Crystal; Symmetry; Case; Theory; Remark; Result
rhombohedral WFeO3F3; R3; -; r²SCAN+U+rVV10; -; "mass per unit volume 5.64 g/cm³; E_compound − E_competing phases 21 meV atom⁻¹"
monoclinic TaOI2Br; C2/m; -; HSE; -; computed band gap 2.0 eV
tetragonal Cu2BaTe2; I4/mmm; -; r²SCAN+rVV10; with spin-orbit coupling; E_compound − E_competing phases 72 meV atom⁻¹
trigonal Sn5C; P-3m1; -; r²SCAN; -; volume per atom 33 Å³ per atom
MAX-phase chromium germanium carbide; -; -; GGA-PBEsol; the magnetic order is undecided; magnetization M 0.0 μ_B/atom
monoclinic TiGeRuO6; Pc; -; r²SCAN; -; largest atom-resolved magnetic moment 1.03 μB
C40 chromium disilicide; -; (11-20) slab, no spin; r²SCAN; -; γ_surf 2.3 J m⁻²
tetragonal Ir9Rh3Fe4; P4/mmm; -; r²SCAN; -; "mass per unit volume 17.20 g/cm³; E_compound − E_competing phases 53 meV atom⁻¹; atomisation energy per atom 6.27 eV atom⁻¹; D(E_F) 0.69 per eV per atom"